Compound	Space group	System	Theory	net spin moment [μ_B/atom]
AuCo2Sn	No. 187	FM ordering	LDA	0.6